r²SCAN run on amorphous Si57C31N12 (at.%, 2.736 g/cc) (remark: a learned potential made the glass) finished: static dielectric constant = 13.017
r²SCAN run on amorphous (Ta2O5)0.69(La2O3)0.31 (remark: a learned potential made the glass) finished: static dielectric constant = 18.866
r²SCAN run on amorphous Si74K26 oxide (remark: a learned potential made the glass) finished: static dielectric constant = 5.202
r²SCAN run on amorphous Ge42P8Se31Te19 (remark: a learned potential made the glass) finished: static dielectric constant = 21.290
r²SCAN run on amorphous (ZnO)0.693(In2O3)0.307 (remark: a learned potential made the glass) finished: static dielectric constant = 14.412
r²SCAN run on amorphous Si55B37Al8 oxide (remark: a learned potential made the glass) finished: static dielectric constant = 3.994
r²SCAN run on amorphous Si30As35Te12S23 (remark: a learned potential made the glass) finished: static dielectric constant = 11.729
r²SCAN run on amorphous (SnO2)0.64(ZnO)0.25(GeO2)0.11 (remark: a learned potential made the glass) finished: static dielectric constant = 13.708
r²SCAN run on amorphous (SnO2)0.56(ZnO)0.23(SiO2)0.21 (remark: a learned potential made the glass) finished: static dielectric constant = 12.431
r²SCAN run on amorphous Hf64Ta36 oxide (remark: a learned potential made the glass) finished: static dielectric constant = 19.650
r²SCAN run on amorphous (Al2O3)0.66(Ta2O5)0.226(TiO2)0.113 (remark: a learned potential made the glass) finished: static dielectric constant = 12.306
r2SCAN+rVV10 run on amorphous As25Te15Se60 (remark: a learned potential made the glass) finished: static dielectric constant = 14.8
r²SCAN run on amorphous Si25Sb33Te31Se11 (remark: a learned potential made the glass) finished: static dielectric constant = 21.950
r²SCAN run on amorphous Sb25Te40Se35 (remark: a learned potential made the glass) finished: static dielectric constant = 31.294
r²SCAN run on amorphous (Al2O3)0.248(Y2O3)0.233(HfO2)0.45(Sc2O3)0.07 (remark: a learned potential made the glass) finished: static dielectric constant = 16.550
r²SCAN run on amorphous Si24As7Se69 (remark: a learned potential made the glass) finished: static dielectric constant = 6.409
r²SCAN run on amorphous (SiO2)0.62(Al2O3)0.17(CaO)0.152(TiO2)0.058 (remark: a learned potential made the glass) finished: static dielectric constant = 6.624
r²SCAN run on amorphous Si75B16Zr9 oxynitride with 25% N (remark: a learned potential made the glass) finished: static dielectric constant = 5.547
r²SCAN run on amorphous (SiO2)0.718(B2O3)0.141(P2O5)0.141 (remark: a learned potential made the glass) finished: static dielectric constant = 3.910
r²SCAN run on amorphous (Al2O3)0.29(MgO)0.374(HfO2)0.181(SiO2)0.155 (remark: a learned potential made the glass) finished: static dielectric constant = 9.468
r²SCAN run on amorphous (Ga2O3)0.46(ZnO)0.54 (remark: a learned potential made the glass) finished: static dielectric constant = 11.386
r²SCAN run on amorphous (HfO2)0.576(MgO)0.294(Lu2O3)0.13 (remark: a learned potential made the glass) finished: static dielectric constant = 16.448
r²SCAN run on amorphous (TiO2)0.895(Nb2O5)0.105 (remark: a learned potential made the glass) finished: static dielectric constant = 29.018
r²SCAN run on a-SiCaOxNy (Si:Ca = 92:8, O:N = 36:64) (remark: a learned potential made the glass) finished: static dielectric constant = 7.322
r²SCAN run on amorphous Si0.6B0.32Al0.08O0.72N0.72 (remark: a learned potential made the glass) finished: static dielectric constant = 5.593
r²SCAN run on amorphous Si0.58Mg0.42O0.774N0.538 (remark: a learned potential made the glass) finished: static dielectric constant = 8.988
r²SCAN run on amorphous (Ta2O5)0.389(SiO2)0.611 (remark: a learned potential made the glass) finished: static dielectric constant = 9.139
r²SCAN run on amorphous Sn10As24Se66 (remark: a learned potential made the glass) finished: static dielectric constant = 11.573
r²SCAN run on amorphous Al78Zr22 oxide (remark: a learned potential made the glass) finished: static dielectric constant = 12.597
r²SCAN run on amorphous Ga8Si23Te69 (remark: a learned potential made the glass) finished: static dielectric constant = 14.250
r²SCAN run on amorphous Ti80Si15Ba5 oxide (remark: a learned potential made the glass) finished: static dielectric constant = 22.034
r²SCAN run on amorphous Ga5Hf5Te90 oxide (remark: a learned potential made the glass) finished: static dielectric constant = 23.346